- diamond cubic Si (space group Fd3̄m, #227), pair made of substitutional tin and the silicon self-interstitial, charge +2, C2v symmetry, atom: the defect's Si, with 9 Si and 1 Sn as neighbours: RPBE at r2SCAN's lattice ωE (stiffest axis, all other atoms clamped, 64-site cell, 1 k-point) 257 cm⁻¹
- gas-phase reaction Ca(OiPr)2 → Ca(OiPr) + OiPr: CCSD(T)//PBE0-D3(BJ) (remark: not checked against measurements) bond dissociation energy at 298 K (as an enthalpy) 413.9 kJ mol⁻¹
- Ti₃AlC(001)/amorphous HfO₂/Ti₃AlC(001), model's 3 Ti atoms bonded to three Al, one C and one O in the electrode in a stack: PBEsol on r2SCAN geometries (remark: atoms' shifts narrowly missed their lab check; one small model of the interface; the stack's own moments are left out) average Ti 2p core-level shift in the initial-state approximation, relative to the mean binding energy inside the electrode 0.42 eV, minimum initial-state contribution to the Ti 2p binding-energy shift, measured from the mean line inside the electrode 0.20 eV, highest Ti 2p binding energy shift in the initial-state approximation, relative to the average binding energy in the electrode interior 0.68 eV
- a-In-Zn-O (cation ratio In:Zn = 1:5), Zn atom (bonded to 3 O and 1 H; to 4 O without the defect; 1.73 Å from the defect) at an O vacancy holding one H (charge -1; as H on metal; the missing O was bonded to 1 In and 3 Zn; nearest metals Zn at 1.8 Å, Zn at 2.2 Å, In at 2.3 Å, Zn at 2.5 Å and Zn at 3.1 Å): r2SCAN meta-GGA (remark: not checked against measurements; a learned potential made the glass; it may ionize in a larger cell; metals trap two of the electrons, and in HSE06 such forms are almost never as stable as charge +1; without the cell's charged background, about 0.2 eV higher per unit of positive charge; with the core hole its sign may differ) initial-state contribution to the Zn 1s binding energy shift from the average over Zn atoms in the defect-free film 0.55 eV, Zn 1s BE shift (initial state only, same atom, defective minus pristine) 0.81 eV
- the reaction AlH(CH3)2Cl* → AlH(CH3)Cl* + CH3* on Al-terminated Al3Ta(110): RPBE//rev-vdW-DF2 activation barrier relative to the adsorbed reactant 0.91 eV
- fifth transition state in the aqueous cleavage of the Si-N bond of SiF3-N(SiH3)2 (a cluster model of silicon nitride) by NH2O⁻, 3 further explicit waters, etchant at 1 mol/L, associative path; at this point: H transfer: ωB97M-V/SMD//B3LYP-D4 Wiberg bond index of the Si–N bond to the leaving group 0.45, IAO atomic charge at the Si centre 1.89 e, leaving-nitrogen IAO charge -1.23 e
- a 5-atom Cu cluster on 4H-SiC(0001), with one H on each top Si atom, lowest form found, unreacted with the surface: rev-vdW-DF2 (remark: the same calculation in r2SCAN+rVV10 missed its lab check; rests on an intact structure that is metastable against reacting with the surface; the program warned about an electronic state; a cluster changed between flat and heaped in this method; the flat form isn't level) average adatom–adatom binding energy per atom of the cluster, isolated-adatom reference (positive = attractive) 1.38 eV, energy to remove one atom from the cluster as an isolated adatom 1.69 eV, formation energy per metal atom (reference: bulk metal) 1.71 eV, Eb = (E_slab + n E_atom − E_cluster/slab)/n 1.88 eV, E_frag (3 + 2 atoms, fragments adsorbed) 1.60 eV
- zinc-blende Si₀.₅Ge₀.₅ (space group F4̄3m, #216), interstitial hydrogen atom, an ordered alloy, charge -1, C3v symmetry, local vibrational mode: the 2nd highest of 3, a bend or wag of H across its bond to Si, 2-fold degenerate: r2SCAN meta-GGA harmonic wavenumber 808 cm⁻¹, harmonic frequency calculated in the 64-atom host supercell with one k-point 849 cm⁻¹, ω_harm (defect H → D) 579 cm⁻¹
- W(NtBu)2(NMe2)2 adsorbed on Ru(0001), with a quarter layer of O in hcp hollows (2×2), molecular adsorption, coverage 0.57 nm⁻²: r2SCAN+rVV10 largest C-H bond length change, adsorbed minus free molecule 0.018 Å
- gas-phase bond fission of GaHCl yielding GaCl + H: B2GP-PLYP-D3(BJ)//ωB97X-D3(BJ) (remark: not checked against measurements) 0 K bond dissociation energy 0.90 eV
- methylated a-SiO₂ (SiOCH model) with 2.8 Si-CH₃ and 1.4 OH per nm², reaction OH* + imidazole → N2C3H3* + H2O, A = 1.45 nm² per cell: optB88-vdW//r2SCAN+rVV10 (remark: not checked against measurements; one patch of a glass that a learned potential made; the slab may have a lower form) adsorbed-product state energy with respect to the isolated reactants -0.21 eV, ΔE, separated reactants → separated products 0.34 eV, byproduct desorption energy, E_des 0.55 eV
- vacant O site near the boundary between non-crystalline HfO₂ and non-crystalline Al₂O₃, mixed Al/Hf coordination (2 Al, 1 Hf), 1.0 Å inside a-Al₂O₃ from interface 2: TASK (remark: one site in one model; a metastable level in HSE06; the same calculation in HSE06 missed its lab check) thermodynamic transition level ε(+1/0) relative to the valence band maximum of amorphous HfO₂ 2.68 eV